Simulation summary

compound & case & functional & remark & vertical distance between the adjacent surface atomic planes of layers 1 and 2, counted from the bottom [Å] & vertical distance between the adjacent surface atomic planes of layers 2 and 3, counted from the bottom [Å] & vertical distance between the adjacent surface atomic planes of layers 3 and 4, counted from the bottom [Å] & vertical distance between the adjacent surface atomic planes of layers 4 and 5, counted from the bottom [Å] \\
\hline
5-layer stack of WSe2 in AbA BcB AbA BcB CaC stacking & atomic planes listed from the bottom, A/B/C for anions and a/b/c for cations & optB86b-vdW & not checked against measurements & 3.196 & 3.198 & 3.198 & 3.197 \\